DFT results

Crystal, System, Theory, Remark, Result
pristine W(110), "reaction [C5H4N]* + HfI4 → I* + [C5H4N]HfI3* at a full inhibitor layer of pyridine (bound by pyridine → C5H4N* + ½ H2; 4.7 per nm²), less one molecule per cell,, 1.48 nm² slab cell, gas phase at 10 Pa", transition-state theory on r²SCAN+rVV10, "not checked against measurements; from a constrained structure, not a true saddle; the top may be a constrained point on the way into the layer; with estimated vibrations", "base-10 logarithm of the per-site net rate in s⁻¹ at 150 °C, assuming no competing reactions 1.3; base-10 logarithm of the per-site net rate in s⁻¹ at 250 °C, assuming no competing reactions 0.7; base-10 logarithm of the per-site net rate in s⁻¹ at 350 °C, assuming no competing reactions 0.1"
pristine Ru(0001), "reaction Hf(MeCp)2Me2 → Hf(MeCp)2Me* + Me* (Hf(MeCp)2Me2 = dimethylbis(methylcyclopentadienyl)hafnium), 1.57 nm² slab cell, gas phase at 10 Pa", transition-state theory on rev-vdW-DF2//r²SCAN+rVV10, this method missed its lab check on sticking probabilities; a higher saddle may lie on the way; a lower path may exist; other bonds change too; the adsorbed molecule has a nearly broken bond; with estimated vibrations, "base-10 logarithm of the per-site net rate in s⁻¹ at 150 °C, assuming no competing reactions 4.1; base-10 logarithm of the per-site net rate in s⁻¹ at 250 °C, assuming no competing reactions 4.1; base-10 logarithm of the per-site net rate in s⁻¹ at 350 °C, assuming no competing reactions 4.0; base-10 logarithm of the per-site net rate in s⁻¹ at 450 °C, assuming no competing reactions 4.0"
bare TiN(100), "reaction Mo(CO)6 → Mo(CO)5* + CO* at a full inhibitor layer of aniline (bound by aniline → C6H6N* + ½ H2; 4.5 per nm²), less one molecule per cell,, 1.78 nm² cell, gas at 10 Pa", transition-state theory on r²SCAN+rVV10, "not checked against measurements; its electronic state is in doubt; the product can fall back, so it assumes a further step that takes 1 s; with estimated vibrations", "base-10 logarithm of the per-site net rate in s⁻¹ at 150 °C, assuming no competing reactions -19.1; base-10 logarithm of the per-site net rate in s⁻¹ at 250 °C, assuming no competing reactions -18.5; base-10 logarithm of the per-site net rate in s⁻¹ at 350 °C, assuming no competing reactions -18.0"
adsorbate-free amorphous HfO2, "reaction Ru(PhEt)(Et-chd) → Ru(PhEt)* + Et-chd (Ru(PhEt)(Et-chd) = (1-ethyl-1,4-cyclohexadiene)(ethylbenzene)ruthenium), 1.19 nm² slab cell, gas phase at 10 Pa", transition-state theory on ωB97M-V//r²SCAN+rVV10, r2SCAN+rVV10 missed its lab check on sticking probabilities; a lower path may exist; crowded by its periodic images; one patch of a glass that a learned potential made, "base-10 logarithm of the per-site net rate in s⁻¹ at 150 °C, assuming no competing reactions -4.1; base-10 logarithm of the per-site net rate in s⁻¹ at 250 °C, assuming no competing reactions -0.4; base-10 logarithm of the per-site net rate in s⁻¹ at 350 °C, assuming no competing reactions 1.5; base-10 logarithm of the per-site net rate in s⁻¹ at 450 °C, assuming no competing reactions 1.5"
Si(100)-(2×1):H with one H per dimer atom, "reaction MoOCl4 → MoOCl3* + Cl* (opening one of the surface's Si-Si bonds), 1.18 nm² slab cell, gas phase at 10 Pa", transition-state theory on HSE06-D3(BJ)//r²SCAN+rVV10, "r2SCAN+rVV10 missed its lab check on sticking probabilities; a higher saddle may lie on the way; a spin crossing wasn't calculated; an electron probably moves on adsorption; an unconfirmed saddle; from a constrained structure, not a true saddle; its electronic state is in doubt; the path was followed in a higher electronic state", "base-10 logarithm of the per-site net rate in s⁻¹ at 150 °C, assuming no competing reactions 1.4; base-10 logarithm of the per-site net rate in s⁻¹ at 250 °C, assuming no competing reactions 1.2; base-10 logarithm of the per-site net rate in s⁻¹ at 350 °C, assuming no competing reactions 1.1; base-10 logarithm of the per-site net rate in s⁻¹ at 450 °C, assuming no competing reactions 1.0"
a-Si3N4 with 4.3 NH2/nm² and 4.3 NH/nm², "reaction C11H19O2* + H2O → Hthd + OH* at a full inhibitor layer of 2,2,6,6-tetramethyl-3,5-heptanedione (enol) (bound by Hthd + NH2* → C11H19O2* + NH3; 1.7 per nm²), 1.16 nm² slab cell, gas phase at 10 Pa", transition-state theory on HSE06-D3(BJ)//r²SCAN+rVV10, r2SCAN+rVV10 missed its lab check on layers' densities and losses; crowded by its periodic images; its edge-sharing tetrahedra may be unusually reactive; one patch of a glass that a learned potential made; the slab has a lower form, "base-10 logarithm of the per-site net rate in s⁻¹ at 150 °C, assuming no competing reactions -8.0; base-10 logarithm of the per-site net rate in s⁻¹ at 250 °C, assuming no competing reactions -6.6; base-10 logarithm of the per-site net rate in s⁻¹ at 350 °C, assuming no competing reactions -5.7; base-10 logarithm of the per-site net rate in s⁻¹ at 450 °C, assuming no competing reactions -5.0"
"disordered RuO2 layer on Ru(0001), with 3.8 OH per nm² (a model of ruthenium's native oxide)", "reaction C3H9Si* + H2O → C3H10OSi + H* at a full inhibitor layer of (dimethylamino)trimethylsilane (bound by SiMe3(NMe2) + H* → SiC3H9* + C2H7N; 2.5 per nm²), 1.57 nm² cell, gas at 10 Pa", transition-state theory on rev-vdW-DF2//r²SCAN+rVV10, r2SCAN+rVV10 missed its lab check on layers' densities and losses; a higher saddle may lie on the way; a lower path may exist; its electronic state is in doubt; one patch of a glass that a learned potential made; the loss may only thin the layer; with estimated vibrations, "base-10 logarithm of the per-site net rate in s⁻¹ at 150 °C, assuming no competing reactions -13.5; base-10 logarithm of the per-site net rate in s⁻¹ at 250 °C, assuming no competing reactions -10.9; base-10 logarithm of the per-site net rate in s⁻¹ at 350 °C, assuming no competing reactions -9.1; base-10 logarithm of the per-site net rate in s⁻¹ at 450 °C, assuming no competing reactions -7.8"
pristine Mo(110), "reaction MoF6 → MoF4* + F* + F* at a full inhibitor layer of aniline (bound by aniline → C6H6N* + ½ H2; 2.6 per nm²), 1.54 nm² slab cell, gas phase at 10 Pa", transition-state theory on rev-vdW-DF2//r²SCAN+rVV10, "not checked against measurements; each molecule is taken to wait as the bound ion; the adsorbed precursor is ionized, so this holds only at about one per cell; the inhibitors move aside, over an unknown barrier; the product can fall back, so it assumes a further step that takes 1 s; with estimated vibrations", "base-10 logarithm of the per-site net rate in s⁻¹ at 250 °C, assuming no competing reactions -0.7; base-10 logarithm of the per-site net rate in s⁻¹ at 400 °C, assuming no competing reactions -0.2; base-10 logarithm of the per-site net rate in s⁻¹ at 550 °C, assuming no competing reactions -1.8"
"amorphous MoO3 with 4.1 OH per nm² (a model of molybdenum's native oxide), carrying the product of O-H* + MoF6 → O-MoF5* + HF", "reaction MoF5* + H2 → MoHF4* + HF, 1.46 nm² cell, gas at 10 Pa", transition-state theory on HSE06-D3(BJ)//r²SCAN+rVV10, "not checked against measurements; from a constrained structure, not a true saddle; one patch of a glass that a learned potential made; the precursor's own reaction is doubtful; with estimated vibrations", "base-10 logarithm of the per-site net rate in s⁻¹ at 150 °C, assuming no competing reactions -14.1; base-10 logarithm of the per-site net rate in s⁻¹ at 250 °C, assuming no competing reactions -10.7; base-10 logarithm of the per-site net rate in s⁻¹ at 350 °C, assuming no competing reactions -8.3; base-10 logarithm of the per-site net rate in s⁻¹ at 450 °C, assuming no competing reactions -6.6"
amorphous Al2O3 with 7.2 OH per nm², "reaction MoCl5 → MoCl4* + Cl* at a full inhibitor layer of phenylphosphonic acid (bound by PhPO3H2 + OH* → PC6H6O3* + H2O; 3.6 per nm²), less one molecule per cell,, 1.11 nm² cell, gas at 10 Pa", transition-state theory on rev-vdW-DF2//r²SCAN+rVV10, "not checked against measurements; an unconfirmed saddle; one patch of a glass that a learned potential made; the product can fall back, so it assumes a further step that takes 1 s; the reference layer relaxed to a lower form; the slab has a lower form; with estimated vibrations", "base-10 logarithm of the per-site net rate in s⁻¹ at 250 °C, assuming no competing reactions -24.7; base-10 logarithm of the per-site net rate in s⁻¹ at 400 °C, assuming no competing reactions -22.2; base-10 logarithm of the per-site net rate in s⁻¹ at 550 °C, assuming no competing reactions -20.7"
OH-terminated hexagonal La2O3(0001) at a coverage of 10.0 OH nm⁻², "reaction Ru(tmm)(CO)3 → RuC7H6O3* (in which the surface's O-H bond parts; Ru(tmm)(CO)3 = tricarbonyl(trimethylenemethane)ruthenium) at a full inhibitor layer of aniline (bound by aniline + OH* → C6H6N* + H2O; 3.3 per nm²), 1.20 nm² slab cell, gas phase at 10 Pa", transition-state theory on optB88-vdW//r²SCAN+rVV10, "not checked against measurements; includes a rearrangement of the surface; other bonds change too; the inhibitors move aside, over an unknown barrier; the slab has a lower form; the surface has many forms, and lower ones may exist; with estimated vibrations", "base-10 logarithm of the per-site net rate in s⁻¹ at 150 °C, assuming no competing reactions -13.3; base-10 logarithm of the per-site net rate in s⁻¹ at 250 °C, assuming no competing reactions -11.0; base-10 logarithm of the per-site net rate in s⁻¹ at 350 °C, assuming no competing reactions -10.2"
"Ge(100)-(2×1), with one H on each dimer atom", "reaction PCl3 → PCl2* + Cl*, 1.28 nm² cell, gas at 10 Pa", transition-state theory on rev-vdW-DF2//r²SCAN+rVV10, "this method missed its lab check on sticking probabilities; a structure isn't fully relaxed; an approximate top, which may be no true saddle; other bonds change too; the product can fall back, so it assumes a further step that takes 1 s; the saddle may be that of another motion", "base-10 logarithm of the per-site net rate in s⁻¹ at 150 °C, assuming no competing reactions -12.2; base-10 logarithm of the per-site net rate in s⁻¹ at 250 °C, assuming no competing reactions -10.1; base-10 logarithm of the per-site net rate in s⁻¹ at 350 °C, assuming no competing reactions -10.2; base-10 logarithm of the per-site net rate in s⁻¹ at 450 °C, assuming no competing reactions -10.4"